Within r²SCAN+rVV10, initially bare amorphous InGaZnO4, after adsorbing 6.9 H per nm² (1.16 nm² cell) (remark: a rebuilt layer, which a real surface needn't reach; one patch of a glass that a learned potential made) is found to have a mean Bader charge before the modification (surface Zn bonded to 1 H of the added atoms) of 1.28 e, a mean Bader charge after the modification (surface Zn bonded to 1 H of the added atoms) of 1.20 e, a mean length of the intact back bonds to O before the modification (surface Zn bonded to 1 H of the added atoms) of 1.912 Å and a mean length of the intact back bonds to O after the modification (surface Zn bonded to 1 H of the added atoms) of 1.962 Å.
the reaction Mo(C6H6)(CO)3* + O* → Mo(cyclo[CCHCHCHCHCH])(CO)3* + OH* on Mo(110) was studied in harmonic transition-state theory on optB88-vdW//rev-vdW-DF2 (remark: the same calculation in rev-vdW-DF2 missed its lab check on barriers), where its log10 of the forward rate constant in s⁻¹ (200 °C, per site at unit coverages) equals -10.6, its log10 of the forward rate constant in s⁻¹ (300 °C, per site at unit coverages) equals -6.2, its log10 of the forward rate constant in s⁻¹ (400 °C, per site at unit coverages) equals -3.1 and its log10 of the backward rate constant in s⁻¹ (300 °C, per site at unit coverages) equals 0.3.
the process OsF3(g) + e⁻ → OsF2(g) + F⁺(g) + 2e⁻ was studied in CCSD(T)//ωB97X-D3(BJ) (remark: not checked against measurements), where its thermochemical threshold energy at 0 K equals 21.02 eV.
The reaction [C4H9S]* + HfCp(NMe2)3 → NMe2* + [C4H9S]Hf(C5H5)(NMe2)2 (HfCp(NMe2)3 = (cyclopentadienyl)tris(dimethylamido)hafnium) at a full inhibitor layer of butanethiol (bound by BuSH → C4H9S* + ½ H2; 6.1 per nm²) on clean (111) facet of Cu (1.48 nm² surface unit cell, gas-phase pressure of 10 Pa) was studied in transition-state theory on r²SCAN+rVV10 (remark: not checked against measurements; a structure isn't fully relaxed; a surface atom is drawn up, over an unknown barrier; an inhibitor lifts off the surface, over an unknown barrier; from a constrained structure, not a true saddle; the final products' energy is unknown; with estimated vibrations), where its log10 of the net rate per site in s⁻¹, ignoring competing reactions (150 °C) equals -41.4, its log10 of the net rate per site in s⁻¹, ignoring competing reactions (250 °C) equals -34.0 and its log10 of the net rate per site in s⁻¹, ignoring competing reactions (350 °C) equals -28.9.
Within detailed balance with unit sticking on r²SCAN+rVV10//rev-vdW-DF2, adsorbed ScI3 on Al/Sc-terminated Al3Sc(111) (remark: the same calculation in rev-vdW-DF2 missed its lab check on binding energies) is found to have a log10 of the desorption rate constant in s⁻¹ (200 °C) of -20.9, a log10 of the desorption rate constant in s⁻¹ (300 °C) of -14.2 and a log10 of the desorption rate constant in s⁻¹ (400 °C) of -9.6.
interstitial Cu at the Σ13 (510)[001] symmetric tilt grain boundary in diamond-cubic Si (charge 0, one solute atom per 1.51 nm²) was studied in DFT-r2SCAN (remark: not checked against measurements), where its segregation energy from an interstitial site in bulk Si (negative if bound) (most stable site) equals -0.53 eV.
the ScSi(010) slab with one I atom substituted at the Si site 2.1 Å below its Sc-terminated surface (axes c < a < b) was studied in RPBE on rescaled rev-vdW-DF2 geometries (remark: the same calculation in rev-vdW-DF2 missed its lab check on pure metals), where its substitution energy (I taken from gaseous HI minus ½ H2, Si returned to solid Si) equals 2.29 eV and its segregation energy (from the like site 5.4 Å deep, negative if this site is favored) equals -0.42 eV.
Within detailed balance with unit sticking on rev-vdW-DF2, SiH2Br2 on Si-terminated C54-TiSi2(111) (remark: this method missed its lab check on binding energies; some starts fell apart, so it may be short-lived) is found to have a log10 of the desorption rate constant in s⁻¹ (200 °C) of 10.5, a log10 of the desorption rate constant in s⁻¹ (300 °C) of 11.6 and a log10 of the desorption rate constant in s⁻¹ (400 °C) of 12.2.
[Ni(CH4N2S)(H2O)5]²⁺(aq) (octahedral, triplet, ligand bound by 1 S; ligand, in any protonation state: thiourea) was studied in ωB97M-V/SMD//B3LYP-D4 with no outer waters, where its Wiberg bond order from Ni to the ligand's S equals 0.31, its lowest Wiberg bond order from Ni to water equals 0.14 and its highest Wiberg bond order from Ni to water equals 0.16.
polar orthorhombic (Pca21) ZrO2 with La on 6.25% of the cation sites and H on 3.12% of the anion sites (stress-free, one quasi-random Zr30La2O62H2 cell, single domain, axis 1 the long one and 3 along the polarization as counted from fluorite) was studied in DFT (LDA) (remark: not checked against measurements), where its piezoelectric constant e33 equals -1.78 C/m², its piezoelectric constant e31 equals -1.20 C/m², its piezoelectric constant e32 equals -1.62 C/m², its piezoelectric constant e15 equals -0.17 C/m² and its piezoelectric constant e24 equals 0.68 C/m².
the gas-phase reaction GaCl2(OMe) → GaCl(OMe) + Cl was studied in ωB97M(2)//PBE0-D3(BJ) (remark: not checked against measurements), where its bond dissociation enthalpy at 298 K equals 412.2 kJ/mol.
Within DFT-HSE06, interstitial N in beta-Si3N4 (net magnetization 0 μB (q = +1), 1 μB (q = 0)) (remark: such values missed their lab check) is found to have an emission width at 0 K (electron capture at charge +1) of 0.73 eV.
wurtzite GaN co-doped with Mg (8.33% of cation sites) and Hf (8.33% of cation sites) (unstressed, disorder represented by a single Ga40Mg4Hf4N48 quasirandom cell) was studied in r²SCAN+rVV10, where its volume per cation site equals 23.42 Å³, its c/a ratio equals 1.607 and its mean internal parameter u equals 0.3806.
Within PBEsol on HSE06 geometries, a vacancy of N next to interstitial H in h-BN (P63/mmc) (at the measured lattice, charge +1, spin 1/2, about Cs symmetry, nucleus: B with 3 N at 1.44 to 1.49 Å, 2.43 Å from the atom with the most spin, mean of 2 alike) (remark: this charge is never the stable one) is found to have an isotropic ¹¹B hyperfine coupling a of 6.10 MHz, an axial ¹¹B hyperfine coupling b (A∥ = a + 2b) of 0.89 MHz, a quadrupole coupling eQVzz/h of ¹¹B of 3.29 MHz and a net spin on the atom (in its Voronoi cell) of 0.006 electrons.
Within HSE06 on r²SCAN+rVV10 geometries, polar orthorhombic Hf0.5Zr0.5O2 (space group 29) with cation-site La at 6.25% and compensating O vacancies on 1.56% of the O sublattice ((001) film under +2% biaxial strain, one quasirandom Hf15Zr15La2O63 supercell, lowest of the unconstrained polarization-reversal paths found, 32 f.u. reversed) (remark: not checked against measurements) is found to have a switching barrier of 36.0 meV per formula unit.
Within LAK on r²SCAN geometries, an In atom (bonded to 5 O; 3.47 Å from the defect) at an O vacancy (charge 0; the missing O was bonded to 3 Ga; nearest metals Ga at 1.5 Å, Ga at 1.7 Å, Ga at 2.5 Å, In at 3.0 Å and Ga at 3.3 Å) in amorphous In-Ga oxide (In:Ga = 1:1) (remark: such values missed their lab check, which had only other elements; a learned potential made the glass) is found to have a quadrupole coupling C_Q of ¹¹⁵In of -200 MHz.
interstitial oxygen in amorphous indium gallium zinc oxide (In:Ga:Zn = 1:4:1) (at a site where it rests at charge 0 as a peroxide ion, with O bonded to Ga at 1.91 Å, Zn at 1.94 Å, and O bonded to Ga at 1.86 Å, In at 2.26 Å) was studied in DFT-r2SCAN (remark: a learned potential made the glass; not checked against measurements, and a related check on crystals missed; one site in one model; includes a lasting rearrangement of the glass), where its transition level above valence band (0/-2) equals 0.74 eV.
A defect pair of a N interstitial defect and substitutional Si on the Hf site in monoclinic HfO2 (P2_1/c) (charge +3, C1 symmetry, local vibrational mode: the 2nd highest of 4) was studied in DFT-r2SCAN (remark: its lab check passed, but had no case like this), where its harmonic wavenumber equals 887 cm-1, its harmonic wavenumber (¹⁵N in place of ¹⁴N at the defect's N) equals 870 cm-1 and its harmonic wavenumber (¹⁸O in place of ¹⁶O at an O 1.36 Å from the defect's N) equals 878 cm-1.
A C atom (bonded to H and 2 C, and to Si of the surface; one of 3 alike) of intact adsorbed benzene on bare NiSi(010), in the setting Pnma, whose b is the shortest axis (coverage 0.89 per nm²) was studied in r²SCAN on r²SCAN+rVV10 geometries (remark: the thin slab distorts; the surface is metastable, as it has a lower form), where its Bader charge of C (ground state) equals -0.51 e, its Bader charge of C (with the core hole, counting its charge) equals -1.37 e, its adsorbate's gain of Bader electrons with the core hole (which overstates the charge transfer) equals 0.70 and its range of the initial-state C 1s shifts over the like atoms (highest less lowest) equals 0.35 eV.
A defect pair of a K interstitial defect and substitutional C on the Si site in low quartz (SiO2) (charge 0, C1 symmetry, local vibrational mode: the 3rd highest of 3, in a phonon gap) was studied in DFT-r2SCAN (remark: may lie within the host's longitudinal optical band), where its share of the mode's kinetic energy (on an O 1.39 Å from the defect's C) equals 0.31, its share of the mode's kinetic energy (on a nearby Si, the higher in share of 2 such) equals 0.25, its share of the mode's kinetic energy (on an O 1.38 Å from the defect's C) equals 0.14, its share of the mode's kinetic energy (on the defect's C) equals 0.14, its share of the mode's kinetic energy (on a nearby Si, the lower in share of 2 such) equals 0.06 and its share of the mode's kinetic energy (on an O 1.32 Å from the defect's C) equals 0.03.
a Si dangling bond back-bonded to three Si atoms near the Si2N2O/Si(001) interface (1.0 Å into the Si from interface 2, total charge 0, reaction: Si-H → bare Si + H on a nearby anion) was studied in DFT-HSE06 (remark: one path at one site in one model; this method missed its lab check), where its forward barrier equals 2.60 eV, its reverse barrier equals 1.30 eV and its reaction energy (final less initial state) equals 1.30 eV.
An O atom (neighbours Ga at 1.85 Å (which has 4 O), Ga at 1.88 Å (5 O), Ga at 1.93 Å (3 O); 3.13 Å from the defect) at an O vacancy holding one H (charge 0; as H on metal; the missing O was bonded to 3 Ga; nearest metals Ga at 1.8 Å, Ga at 2.2 Å, Ga at 2.2 Å, Ga at 3.0 Å and Ga at 3.2 Å) in amorphous Ga2O3 was studied in DFT-r2SCAN (remark: not checked against measurements; a learned potential made the glass; this form is never the stable one in HSE06), where its isotropic ¹⁷O hyperfine coupling equals -97.0 MHz, its principal ¹⁷O hyperfine value (smallest in size) equals -84.0 MHz, its principal ¹⁷O hyperfine value (middle in size) equals -84.0 MHz and its principal ¹⁷O hyperfine value (largest in size) equals -123 MHz.
Within PBE0-D3(BJ)//ωB97X-D3(BJ), gaseous ZnMe(NEtMe) (name: (ethylmethylamido)(methyl)zinc) (remark: not checked against measurements) is found to have a vertical ionization energy of 7.31 eV and an adiabatic ionization energy of 7.11 eV.
the gas-phase reaction SiCl3N(C(CH3)(NCH3))(CH3) → CH3NC(CH3)NCH2 + SiHCl3 was studied in transition-state theory on ωB97M-V//PBE0-D3(BJ) with Lindemann falloff (remark: this method missed its lab check on main-group rates), where its log10 of the rate constant in s⁻¹ (300 °C, in 100 Pa of N2) equals -11.0.